Simulation summary

(221) Heusler AlCu$_{2}$Hf surface in #225
functional: r²SCAN+rVV10
vacuum work function: 3.9 eV

HfCu2Zn in Fm-3m, (221) surface
functional: r²SCAN+rVV10
vacuum work function: 3.8 eV

(114) D022-Al$_{3}$Sc surface
functional: r²SCAN+rVV10
vacuum work function: 3.7 eV

(001) AlIr$_{2}$Lu$_{2}$ surface in #71
functional: DFT-r2SCAN
vacuum work function: 2.8 eV

(110) Au$_{2}$ZnZr surface in #225
functional: r²SCAN+rVV10
vacuum work function: 4.3 eV

(10$\bar{1}$0) hexagonal B$_{2}$Os surface
functional: r²SCAN+rVV10
vacuum work function: 5.4 eV

(10$\bar{1}$1) AlB2-type B$_{2}$Ta surface
functional: r²SCAN+rVV10
vacuum work function: 4.5 eV
lab value: B2Ta (P6/mmm): work function 4.09 eV (298 K)

(103) CaCo$_{2}$Ge$_{2}$ surface in #139, NSP calculation
functional: r²SCAN+rVV10
vacuum work function: 4.0 eV